Q: What does r2SCAN+D3(BJ) give for monoclinic Hf2TaS3Te3 (space group Cm, #8)?
A: The volume is 26 Å³/atom.

Task: estimate the PET-OMAD-S+D3(BJ) (machine-learned potential) result for cubic LiZrPtGa (space group F-43m, #216).
Answer: lowest optical phonon at the zone centre (negative if imaginary) 165.6 cm⁻¹

Q: What does DFT-r2SCAN give for the Mg_Si defect (site 2 of 7) in monoclinic Si7C (space group Pm, #6) (1 in 28)?
A: The density of states within about 0.4 eV of the Fermi level is 0.117 states/eV per atom.

Q: What does DFT-PBEsol give for WPd5Cu4 (space group P4/mmm)?
A: The density of states within about 0.2 eV of the Fermi level is 0.641 states/eV per atom, the shear modulus (Hill average) is 69.40 GPa, the Young's modulus (Hill average) is 186.7 GPa, the elastic constant C11 is 294.9 GPa, the elastic constant C12 is 134.7 GPa and the elastic constant C13 is 184.4 GPa.

Q: What does PBEsol+DMFT give for a (100)-oriented tetragonal YCoSb2 surface (space group P4/nmm, #129) (8.5 Å film)?
A: The largest lasting moment of a d shell in the paramagnet is 0.497 μB, the largest instantaneous moment of a d shell is 1.456 μB and the mass enhancement of the quasiparticles is 1.641.

Q: What does DFT-HSE06 give for the O_Cl defect in rhombohedral Ba2NCl (space group R-3m, #166) (25% O) (remark: doubtful)?
A: The calculated widest gap near the Fermi level is 1.343 eV.

Task: estimate the DFT-PBEsol result for P substituting for O (4-fold site) in SrAuO2 (space group C2/m) (1 in 12).
Answer: calculated gap between filled and empty levels 0.390 eV

Q: What does MACE-MPA-0 (machine-learned potential) give for Ga substituting for Hg in HgZn2SSe2 (space group P3m1) (1 in 4)?
A: The substitution energy is -0.9 eV.

Q: What does DFT-PBEsol give for a (100)-oriented monoclinic CrFe5Ni6 surface (space group C2/m, #12) (12.1 Å film) (remark: doubtful)?
A: The surface energy is 2.5 J/m2.

Q: What does DFT-r2SCAN give for the K_Au (q = 0) defect in orthorhombic RbKAuP (space group Amm2, #38) (32-atom cell, from the pure elements)?
A: The formation energy is 1.9 eV.

Q: What does DFT-PBEsol give for orthorhombic Rb2ZnGe (space group Cmcm, #63)?
A: The volume is 34 Å³/atom.

Task: estimate the DFT-HSE06 result for Cl substituting for S (site 1 of 5) in Pb5ZnS5Te (space group Cm) (1 in 10).
Answer: calculated widest gap near the Fermi level 1.155 eV and calculated gap between filled and empty levels 0.000 eV

Task: estimate the DFT-HSE06 result for the Cu_Tl (q = 0) defect in orthorhombic CuTl2PbN6O12 (space group Fmmm, #69) (44-atom cell).
Answer: density of states within about 0.4 eV of the Fermi level 0.000 states/eV per atom, net spin moment of the cell 2 μB and largest spin moment on one atom 0.654 μB

Task: estimate the DFT-PBEsol result for Cu substituting for Au (12-fold site) in MgAu5Al (space group P4/mmm) (1 in 20).
Answer: substitution energy 0.4 eV

Q: What does DFT-r2SCAN give for the V_Ga (q = 0) defect (next to 2 Co and 3 Ga) in tetragonal LaCoGa6 (space group P4/mmm, #123) (32-atom cell)?
A: The mean outward shift of the defect site's first shell of neighbours is -0.156 Å and the largest shift of a host atom is 0.569 Å.

Task: estimate the optPBE-vdW result for the Br_Se defect (site 2 of 2) in monoclinic Ag2HgSiSe3Te (space group Cm, #8) (1 in 12) (remark: doubtful: it includes the strain energy of another functional's geometry).
Answer: substitution energy -0.3 eV

Task: estimate the DFT-r2SCAN result for Ta substituting for Cu in L12 AuCu3 (space group Pm-3m) (1 in 24).
Answer: substitution energy 1.0 eV

Task: estimate the DFT-HSE06 result for the V_Ba (q = 0) defect (site 1 of 3) in monoclinic ordered Ba0.75Ca0.25 (space group C2/m, #12) (32-atom cell, Ba-rich) (remark: doubtful: it includes the strain energy of another functional's geometry).
Answer: formation energy 0.7 eV

Task: estimate the PET-MAD-S 1.6+D3(BJ) (machine-learned potential) result for triclinic ordered Cu2HgSiTe2.5S1.5 (space group P1, #1).
Answer: volume 24 Å³/atom

Task: estimate the r2SCAN-L result for tetragonal LiCd2GaSe4 (space group I-42m, #121).
Answer: volume 26 Å³/atom

Task: estimate the DFT-HSE06 result for the V_Pt (q = 0) defect (site 1 of 3) in rhombohedral Mg2Hf2Pt3 (space group R3m, #160) (28-atom cell, from the pure elements) (remark: doubtful: it includes the strain energy of another functional's geometry).
Answer: formation energy 4.2 eV

Q: What does MS-PBEl give for orthorhombic Fr2MgSe2 (space group Ibam, #72)?
A: The hole mass (harmonic mean over directions) is 1.537 m_e.

Q: What does DFT-HSE06 give for a sheet of TlHCl2 (space group P21/m) (1 layer)?
A: The calculated band gap is 4.2 eV.

Q: What does DFT-HSE06 give for the (100) surface of VCu3O6 (space group Cmc21) (7.9 Å film)?
A: The calculated band gap is 2.2 eV.